With r²SCAN+rVV10//rev-vdW-DF2, we obtain for H-H bond scission in adsorbed H2 to give 2 H* on Mo(110) precovered by 8.9 Cl nm⁻² (lateral cell area: 1.12 nm²) (remark: the same calculation in rev-vdW-DF2 missed its lab check on clean surfaces' barriers; the layer rearranges into a higher form than its reference, and a lower one may exist) an activation barrier for the back reaction starting from separately adsorbed products of 1.04 eV. With rev-vdW-DF2, we obtain for the reaction Si2H6* → 2 SiH3* on Si-terminated C54-TiSi2(111) precovered with 3.7 N(CH3)2 per nm² (1.36 nm² cell) (remark: this method missed its lab check on clean surfaces' barriers; the layer rearranges into a higher form than its reference, and a lower one may exist) an activation barrier for the back reaction starting from separately adsorbed products of 0.87 eV and an ETS relative to the gas-phase reactant of 0.46 eV. Calculations on the reaction Al(CH3)3* → Al(CH3)2* + CH3* on Al/Ni-terminated NiAl(110) precovered with 7.5 Cl per nm² (lateral cell area: 0.94 nm²) with r²SCAN+rVV10//rev-vdW-DF2 (remark: the same calculation in rev-vdW-DF2 missed its lab check on clean surfaces' barriers; the layer rearranges into a higher form than its reference, and a lower one may exist) yield an activation barrier for the back reaction starting from separately adsorbed products of 1.32 eV. Calculations on the decomposition of adsorbed MoF6 to adsorbed MoF5 and adsorbed F on silicon-terminated tetragonal MoSi2(112) with 16.9 extra silicon atoms preadsorbed per square nanometer (lateral cell area: 1.24 nm²) with RPBE//rev-vdW-DF2 (remark: the surface itself rearranges; the layer rearranges into a lower form than its reference; an adsorbed state may be short-lived; a ligand has nearly left the adsorbed molecule; the layer has a lower arrangement that the search missed; counts from the reactant's rearranged layer; only an estimate, as no saddle converged; further bonds break past the saddle; the top lies below the separated reactants or products) yield an activation barrier for the back reaction starting from separately adsorbed products of 0.13 eV. With r²SCAN+rVV10//rev-vdW-DF2, we obtain for direct CO dissociation (CO* → C* + O*) on O-covered Ru(10-15) with 14.8 O adatoms per nm² before reaction (lateral cell area: 1.35 nm²) (remark: the same calculation in rev-vdW-DF2 missed its lab check on clean surfaces' barriers; the surface itself rearranges; the layer rearranges into a higher form than its reference, and a lower one may exist; the barrier may be too high, as the path starts above the reactants' lowest state; the search may have missed a lower arrangement of the layer) an activation barrier for the back reaction starting from separately adsorbed products of 0.91 eV. Calculations on the reaction Si3H8* → SiH3SiH2* + SiH3* on Si-terminated CoSi2(111) precovered with 16.1 Si per nm² (1.12 nm² cell) with RPBE//rev-vdW-DF2 yield an activation barrier for the back reaction starting from separately adsorbed products of 2.20 eV, an ETS relative to the gas-phase reactant of 1.43 eV and a transition-state destabilisation relative to the clean surface, both energies referenced to the gas (positive = less stable) of 0.18 eV. Calculations on SiH4* dissociation to SiH3* + H* on Cl/Rh(111) with 7.0 Cl atoms/nm² (lateral cell area: 1.01 nm²) with rev-vdW-DF2 (remark: this method missed its lab check on clean surfaces' barriers; an adsorbed state may be short-lived) yield an activation barrier for the back reaction starting from separately adsorbed products of 0.16 eV. With optB88-vdW//rev-vdW-DF2, we obtain for the transfer of one chlorine atom from SiCl2* to the surface, leaving SiCl*, on O-modified CoSi(100) (Co/Si-terminated, 10.2 preadsorbed O/nm²) (lateral cell area: 1.17 nm²) (remark: the same calculation in rev-vdW-DF2 missed its lab check on clean surfaces' barriers; the surface itself rearranges; the layer rearranges into a lower form than its reference; an adsorbed state may be short-lived; the layer has a lower arrangement that the search missed; the saddle has no imaginary mode on a rigid slab; may include a further rebuilding of the surface) an activation barrier for the back reaction starting from separately adsorbed products of 0.74 eV. With RPBE//rev-vdW-DF2, we obtain for H-H bond scission in adsorbed H2 to give 2 H* on Ir(111) precovered by 7.8 F nm⁻² (lateral cell area: 1.03 nm²) an activation barrier for the back reaction starting from separately adsorbed products of 0.22 eV and an ETS relative to the gas-phase reactant of -0.37 eV.